First-principles data

Calculations on TiWS<sub>3</sub>Se (R3m) with r2SCAN+D3(BJ) yield a DOS within ~0.2 eV of E<sub>F</sub> of 0.354 states/eV per atom.

With TASK, we obtain for C<sub>7</sub>H<sub>3</sub>F<sub>2</sub>As (P2<sub>1</sub>/m) (at 2 GPa) (remark: doubtful) a reciprocal of the direction-averaged inverse hole effective mass of 2.277 m0.

With LAK, we obtain for LaPtPb<sub>2</sub>Si (I4mm) (-2.4% uniaxial strain along [110]) a computed band gap E<sub>g</sub> of 0.0 eV.

Calculations on SrGaSiH (P3m1) (+1.2% biaxial strain in the (10-10) plane) with DFT-PBEsol (remark: doubtful: the gap is so narrow that the bands may be inverted) yield an effective mass of electrons of 0.28 m0.

Calculations on Au<sub>9</sub>AgIn<sub>2</sub> (I4/mmm) (I4/mmm order with 67% unlike pairs) with SevenNet-0 (machine-learned potential) yield a polycrystalline shear modulus in the Voigt-Reuss-Hill approximation of 3.75 GPa, a Hill Young's modulus E<sub>H</sub> of 11.12 GPa, a highest Γ-point phonon frequency of the simulation cell of 116.4 cm⁻¹, a relative energy vs. P4/mmm ordering of -8.063 meV per atom, a ν<sub>H</sub> of 0.484 and a longitudinal sound velocity v<sub>l</sub> (polycrystalline) of 2.772 km s⁻¹.

With DFT-HSE06, we obtain for La3CuZrS7 (P63) (+2.4% biaxial strain in the (10-10) plane, other dimensions held) a computed smallest direct gap of 2.963 eV, a reciprocal of the direction-averaged inverse hole effective mass of 1.355 m0, a total energy per atom referenced to zero strain of 9.890 meV per atom and a mean biaxial stress (tension positive) of 2.629 GPa.

With vdW-DF, we obtain for ZrFe2Ge (Fm-3m) a bulk modulus of 173 GPa.

With DFT-r2SCAN, we obtain for GdCu<sub>2</sub>Al<sub>3</sub> (P6/mmm) an E<sub>f</sub> of -0.5 eV/atom.

Calculations on BeCd<sub>3</sub>TeS<sub>3</sub> (Amm2) with SCAN yield an optical absorption threshold at 10 per micron of 3.149 eV, a reflectivity at 589 nm of 21.00 %, a real refractive index (589 nm) of 2.685, an extinction coefficient k at 589 nm of 0.130, a real refractive index (193 nm) of 2.098 and an extinction coefficient k at 193 nm of 1.868.

With DFT-r2SCAN, we obtain for In<sub>2</sub>GaAl<sub>2</sub>Sb<sub>5</sub> (I-4m2) a reciprocal of the direction-averaged inverse hole effective mass of 0.108 m0, a polycrystalline shear modulus in the Voigt-Reuss-Hill approximation of 27.69 GPa, a Hill Young's modulus E<sub>H</sub> of 70.14 GPa, an elastic stiffness constant C<sub>11</sub> of 92.75 GPa and an elastic stiffness constant C<sub>12</sub> of 20.57 GPa.

With DFT-HSE06, we obtain for LaAg5Se4 (C2/m) a computed smallest direct gap of 0.579 eV.

With DFT-r2SCAN, we obtain for Pb<sub>3</sub>CdSeTe<sub>3</sub> (Cm) (at 6 GPa) a volume per atom of 29 Å^3/atom.

Calculations on Pb<sub>2</sub>HgS<sub>3</sub> (I4/mmm) with MACE-MPA-0 (machine-learned potential) yield an E<sub>f</sub> of -0.3 eV/atom.

Calculations on CdHgZnS3 (P3m1) with DFT-PBEsol yield an elastic stiffness constant C<sub>13</sub> of 47.34 GPa, an elastic stiffness constant C<sub>33</sub> of 115.5 GPa, an elastic stiffness constant C<sub>44</sub> of 17.45 GPa, a ν<sub>H</sub> of 0.360, a longitudinal sound velocity v<sub>l</sub> (polycrystalline) of 4.003 km s⁻¹ and a transverse elastic wave velocity in the polycrystal of 1.871 km s⁻¹.

With AK13, we obtain for Ga<sub>2</sub>AlB<sub>2</sub>As<sub>5</sub> (Cm) (-0.5% biaxial strain in the (010) plane) (remark: doubtful) an effective mass of electrons of 0.40 m0.

With evGW@r2SCAN, we obtain for hexagonal SrNiO<sub>3</sub> (at 6 GPa) an optical absorption threshold at 10 per micron of 4.469 eV, a reflectivity at 589 nm of 16.70 %, a real refractive index (589 nm) of 2.382, an extinction coefficient k at 589 nm of 0.000, a real refractive index (193 nm) of 1.304 and an extinction coefficient k at 193 nm of 1.635.